Simulation summary

Calculations on thiophene adsorbed on dried amorphous SiO2, with strained, exposed Si and 1.4 free OH per nm² (coverage 0.69 per nm², intact) with RPBE-D3//r²SCAN+rVV10 (remark: the same calculation in r2SCAN+rVV10 missed its lab check; one small patch, and a learned potential made the glass; the surface is metastable, as it has a lower form) yield an E_ads (negative for stable adsorption) of -0.61 eV.